Calculated properties

monoclinic C16H6Cl2N4 in P21/c, at 2 GPa
functional: HSE06+D3(BJ)
calculated smallest valence-to-conduction band gap at the same k-point: 2.250 eV
hole effective mass (harmonic mean over directions): 2.502 m_e

monoclinic ordered Mg0.5Zn0.5S0.5Te0.25Se0.25 in Pm
functional: SOGGA11-X
calculated band-gap energy: 3.9 eV

rhombohedral platinum in R-3m
functional: EAM (force field)
Debye temperature from elastic constants: 169.4 K
lab value: Pt (Fm-3m): Debye temperature 225 K (average value)

tetragonal Ag2CoSiTe4 in I-4
functional: PET-OMat-S (machine-learned potential)
remark: not the ground state
volume per atom: 30 Å³ per atom